When a wurtzite MgTe(10-10) slab (16.0 Å thick film) is calculated with PBE+D3, the ionization potential is 6.0 eV. When a Ti3CN2(10-10) slab (P-3m1) (10.5 Å thick film) is calculated with r2SCAN, the density of states within about 0.2 eV of the Fermi level is 0.344 states/eV per atom. When InGa2AlO6 (R3) is calculated with HSE06@PBE, the theoretical widest gap near the Fermi level is 4.004 eV and the theoretical gap between filled and empty levels is 4.004 eV. When Co2NiSi6 (P-3m1) is calculated with PBEsol, the density of states within about 0.4 eV of the Fermi level is 0.240 states/eV per atom. When a Zr-on-Nb substitution in AlB2-type NbB2 (on 1 of 8 sublattice sites) is calculated with r2SCAN+D3(BJ)-ATM, the substitution energy is -0.9 eV. When a neutral Al vacancy (site 1 of 6) in Al6N5P (P3m1) (supercell of 36 atoms) is calculated with PBEsol (remark: doubtful), the density of states within about 0.4 eV of the Fermi level is 0.159 states/eV per atom. When a 2D form of AlSe (C2/m) (4-layer) is calculated with HSE06@PBE, the electron affinity is 3.3 eV. When Zr3CN2 (P-3m1) is calculated with optB88-vdW, the density of states within about 0.4 eV of the Fermi level is 0.281 states/eV per atom. When a rock-salt MgSe(001) slab (13.6 Å thick film) is calculated with rSCAN, the ionization potential is 5.6 eV. We ran rev-vdW-DF2 on TaNiSi2 (Pmn21) and found that its density of states within about 0.2 eV of the Fermi level is 0.543 states/eV per atom. When a PtGe2(010) slab (Pnnm) (15.5 Å thick film) is calculated with revPBE, the density of states within about 0.2 eV of the Fermi level is 0.432 states/eV per atom. When a slab cut parallel to the (10-11) plane of NaNbO3 (about 9 Å thick, with selenium in place of the outermost oxygen) is calculated with HSE06@PBE, the theoretical band gap is 3.8 eV. When a HgZnS2(11-20) slab (P3m1) (7.9 Å thick film) is calculated with HSE06@PBE, the theoretical band gap is 2.5 eV. When AgPd2AuSn2 (P-3m1) is calculated with LDA (remark: doubtful: it includes the strain energy of another functional's geometry), the formation energy is -0.3 eV per atom. When In2SbAs (P-4m2) is calculated with PET-OMat-S+D3(BJ) (machine-learned potential), the highest zone-centre vibration of the computed cell is 197.6 cm⁻¹ and the energy of mixing from InSb and InAs in the F-43m structure is 15.74 meV/atom. We ran PET-OMat-S+D3(BJ) (machine-learned potential) on CuGaI4 (C2/m) (remark: without LO-TO splitting) and found that its highest zone-center phonon frequency is 180 cm⁻¹. When a 2D form of SnSSe (P3m1) (2-layer) is calculated with PBE+D3(BJ), the mean distance to the nearest neighbour is 2.639 Å, the height between the outermost atoms is 9.093 Å and the mean spacing of the layers is 6.065 Å. When rock-salt ZrN (Fm-3m) is calculated with PBEsol, the density of states within about 0.2 eV of the Fermi level is 0.322 states/eV per atom and the mean Fermi velocity is 10.45 10⁵ m/s. We ran LAK on a Si-on-Ge substitution in LaAl2Ge2 (P-3m1) (on 1 of 12 sublattice sites) and found that its density of states within about 0.4 eV of the Fermi level is 0.339 states/eV per atom. When In2Sb2SeTe5 (Cm) is calculated with PBE+D3(BJ), the lattice constant a is 19.59 Å, the lattice constant b is 4.225 Å, the lattice constant c is 7.283 Å and the β of the conventional cell is 97.49 °. We ran LDA on a HfZrNbN3(010) slab (Imm2) (8.9 Å thick film) and found that its work function is 2.6 eV. When a W2MoSi6(001) slab (C222) (6.6 Å thick film) is calculated with PBEsol, the work function is 4.4 eV. When Ta2WCo9 (R-3m) is calculated with PBE, the density of states within about 0.4 eV of the Fermi level is 0.948 states/eV per atom. We ran r2SCAN on a neutral Cd vacancy in CdZnSn2O6 (R3) (40-atom cell, from the pure elements) and found that its formation energy is 6.5 eV.